Simulation summary

| Compound | Symmetry | Case | Functional | Remark | Result | lab value |
|---|---|---|---|---|---|---|
| monoclinic PdNiSi2 | No. 11 | - | r2SCAN | - | percent change of axes for 1 percent of volume (a) 0.32; percent change of axes for 1 percent of volume (b) 0.30; percent change of axes for 1 percent of volume (c) 0.38 | - |
| rhombohedral Pt3Li4Si | No. 155 | negative charge carriers (e⁻) | r²SCAN with spin–orbit coupling | The undoped crystal's own electrons and holes change the coefficient by 10 μV/K or more up to 10²¹ per cm³ at 300 K, up to 10²¹ at 600 K and up to 10²¹ at 900 K, and the second set's often at heavier doping and lower temperature too. Those values, of which some even have their sign reversed, hang on the overlap, and on giving electrons and holes the same relaxation time. HSE06 gives these bands no gap | Seebeck coefficient at 300 K (doping 1e+18 per cm³) 0 μV/K; Seebeck coefficient at 300 K (doping 1e+19 per cm³) 0 μV/K; Seebeck coefficient at 300 K (doping 1e+20 per cm³) 0 μV/K; Seebeck coefficient at 300 K (doping 1e+21 per cm³) 0 μV/K | - |
| orthorhombic Pt2PdCaO6 | No. 65 | - | HSE06 | - | electronic permittivity 6.84; refractive index 2.61; birefringence 0.216; reflectance below the gap 0.200; electronic polarisability 18.6 Å³ per formula unit | - |
| rhombohedral B6P | No. 166 | at 600 K | r2SCAN | - | frequency below which heat is carried in 100 nm grains (50%) 247 cm-1; frequency below which heat is carried in 100 nm grains (90%) 470 cm-1 | - |
| orthorhombic Tm2CaS4 | No. 62 | at 300 K | r2SCAN | - | median speed (heat carriers along the worst direction) 1.7 km/s; median lifetime (heat carriers along the worst direction) 31 ps | - |
| petalite (AlLiSi4O10) | - | - | r2SCAN | - | vibrational free energy (50 K) 100 meV/atom; vibrational free energy (100 K) 99 meV/atom; vibrational free energy (200 K) 92 meV/atom; vibrational free energy (298 K) 80 meV/atom; vibrational free energy (600 K) 13 meV/atom; vibrational free energy (1000 K) -126 meV/atom | - |
| tetragonal Ba4OF6 | No. 137 | - | r2SCAN | - | electronic permittivity 2.42; ionic permittivity 5.67; refractive index 1.56; birefringence 0.016; reflectance below the gap 0.047; electronic polarisability 18.2 Å³ per formula unit | - |
| orthorhombic Ca3SrSe4 | No. 65 | - | r²SCAN+rVV10 | without LO-TO splitting | top optical phonon 243 cm⁻¹ | - |
| orthorhombic PdCa2F6 | No. 64 | hole transport | HSE06 with spin–orbit coupling | The holes are so heavy that they may hop rather than move in bands, which the calculation assumes | Seebeck coefficient at 900 K (doping 1e+18 per cm³) 828 μV/K; Seebeck coefficient at 900 K (doping 1e+19 per cm³) 629 μV/K; Seebeck coefficient at 900 K (doping 1e+20 per cm³) 430 μV/K; Seebeck coefficient at 900 K (doping 1e+21 per cm³) 227 μV/K | - |
| orthorhombic Cu3Sr2O5 | No. 65 | - | r2SCAN | - | highest mode slope 4.8 cm-1/GPa; highest mode Gruneisen parameter 0.85; least Gruneisen parameter of modes from 50 cm-1 0.57; bulk modulus 103 GPa | - |
| tetragonal ZnMgSi2As4 | No. 82 | negative charge carriers (e⁻) | HSE06 with spin–orbit coupling | - | highest power factor over relaxation time (with a coefficient of at least 100 microvolt per K, 300 K) 12 ×10¹⁰ W/(m K² s) | - |
| perovskite CoNaF3 | - | - | r²SCAN+U and HSE06 | - | electronic permittivity 2.18; ionic permittivity 5.35; refractive index 1.48; birefringence 0.004; reflectance below the gap 0.037; electronic polarisability 3.94 Å³ per formula unit | refractive index = 1.455 (at 589 nm) |
| orthorhombic CrSbO4 | No. 65 | at 600 K | r²SCAN+U | - | lattice thermal conductivity 22 W/(m K); isotopically pure lattice thermal conductivity 22 W/(m K); lattice thermal conductivity in 100 nm grains 14 W/(m K); lattice thermal diffusivity 6.3 mm²/s; isochoric heat capacity 3.47 MJ/(m³ K); heat capacity weighted anharmonic linewidth percent of frequency 1.4 | - |
| rhombohedral Ga2EuAs2O7 | No. 155 | - | r2SCAN | - | mean phonon frequency (Eu) 91 cm-1; mean phonon frequency (Ga) 254 cm-1; mean phonon frequency (As) 234 cm-1; mean phonon frequency (O) 435 cm-1 | - |
| tetragonal Ca2Sr2As2O | No. 139 | at 300 K | r²SCAN+rVV10 | - | frequency below which heat is carried in 100 nm grains (50%) 79 cm-1; frequency below which heat is carried in 100 nm grains (90%) 265 cm-1 | - |
| antiperovskite RhMn3N | - | - | PBEsol | - | plasma energy (carriers by spin, each) 2.2 eV; states at Fermi level (carriers by spin, each) 0.29 per eV per atom; electron phonon coupling lambda (carriers by spin, each) 0.36; transport electron phonon coupling (carriers by spin, each) 0.39 | - |